Calculated properties

r²SCAN gives MgPb₂Sn₂Te₅ (space group R3m, no. 160) an electron effective mass of 0.15 m₀.
LAK gives ScBi₂FeO₆ (space group R3̄, no. 148) (remark: doubtful) an electron effective mass of 1.90 m₀.
r2SCAN+rVV10 predicts that GaNCl (space group C2/m, no. 12) (remark: doubtful) has an electron effective mass of 0.62 m₀.
rVV10 predicts that C₈H₆N₂O₂Se₄ (space group P1̄, no. 2) (remark: doubtful) has an electron effective mass of 0.69 m₀.
HSE06 predicts that LiScSn₂O₆ (space group R3, no. 146) has an electron effective mass of 0.40 m₀.
r²SCAN gives Cs3ClBr2 (space group P-3m1) an electron effective mass of 0.40 m₀.
rVV10 predicts that C₁₈H₁₀Cl₂O₂S₂ (space group P1̄, no. 2) (at 1 GPa) (remark: doubtful) has an electron effective mass of 4.70 m₀.
r²SCAN gives InAl₃SbAs₃ (space group P3m1, no. 156) (+2% biaxial strain in the (0001) plane, other dimensions held) an electron effective mass of 0.10 m₀.